Calculated properties

r²SCAN predicts that YCo2Al2B (P4/mmm) has a mass density of 5.33 g/cm³, an energy relative to competing phases of 71 meV atom⁻¹, a cohesion energy of 4.96 eV/atom and a D(EF) of 0.40 per eV per atom.
r²SCAN+rVV10 predicts that Nb2SeS2 (P6_322, hexagonal) has a ΔHf of -1.25 eV/atom.
r²SCAN predicts that MgMn3CoNi3 (P4/nmm, tetragonal) has a site magnetic moment (max.) of 3.65 μ_B, a magnetization of 1.65 T, an abs((N_↑ − N_↓)/(N_↑ + N_↓)) at EF of 94 % and a ferromagnetic stabilization energy relative to the lowest competing magnetic order of 36 meV per magnetic atom.
r²SCAN predicts that NaMoRe2O6 (P-1, triclinic) has a site magnetic moment (max.) of 0.77 μ_B, an abs((N_↑ − N_↓)/(N_↑ + N_↓)) at EF of 0.00 % and a ferromagnetic stabilization energy relative to the lowest competing magnetic order of -18 meV per magnetic atom.